Simulation summary

PBEsol on HSE06 geometries gives a Si dangling bond (backed by three Si, a centre of the Pb family) with added OH (charge 0; 0.3 Å into the Si from the interface; nearest its centre are O at 0.5 Å, H at 1.0 Å and Si at 1.3 Å) in a stack of model 3 of the SiO₂/Si(001) interface (remark: atoms' shifts narrowly missed their lab check; one small model of the interface; includes a wider rearrangement of the stack; atoms move off their sites) an initial-state Si 2p binding-energy shift caused by the defect (one atom 1.3 Å from the defect's centre) of 0.40 eV, an initial-state O 1s binding-energy shift caused by the defect (one atom 2.7 Å from the defect's centre) of 0.49 eV, an initial-state Si 2p binding-energy shift caused by the defect (one atom 2.9 Å from the defect's centre) of -0.07 eV, an initial-state Si 2p binding-energy shift caused by the defect (one atom 3.1 Å from the defect's centre, the lower in value of 2 sorts there) of -0.14 eV, an initial-state Si 2p binding-energy shift caused by the defect (one atom 3.1 Å from the defect's centre, the higher in value of 2 sorts there) of -0.05 eV and an initial-state O 1s binding-energy shift caused by the defect (one atom 3.3 Å from the defect's centre) of -0.06 eV.